Simulation summary

AuAg₂Sn (space group P6̄m2, no. 187)
functional: PBEsol
K_0: 98 GPa

SnSiO₄ (space group P2, no. 3)
functional: r²SCAN0
calculated band-gap energy: 5.7 eV

Zn2SeTe (space group Pm), -2.25% biaxial strain in the (001) plane
functional: r2SCAN
average volume per atom: 25 Å³/atom

Pb₃ZrTi₂O₉ (space group Pmm2, no. 25), +1% (100) biaxial strain
functional: PET-MAD-S 1.6 (machine-learned potential)
average volume per atom: 14 Å³/atom

MgCd₂HgS₄ (space group Cm, no. 8)
functional: PBEsol
CBM effective mass: 0.13 m_0

WS₂ (space group P6₃/mmc, no. 194), +1.5% (0001) biaxial strain
functional: HSE06@PBE
calculated band-gap energy: 1.3 eV
lab value: unstrained WS2 (P63/mmc): band gap 1.35 eV (indirect, bulk)

PbHfCSn (space group R3m, no. 160)
functional: r²SCAN+rVV10
E_form: 0.2 eV/atom

WMo₇N₈ (space group P3m1, no. 156), -4.5% (0001) biaxial strain
functional: PBE
a-axis length: 5.486 Å
c: 5.848 Å
D_calc: 10.54 g cm⁻³
mean nearest-neighbour (NN) spacing: 2.152 Å
shortest N–neighbor distance in the first coordination shell: 2.149 Å
maximum first-shell bond length around nitrogen: 2.159 Å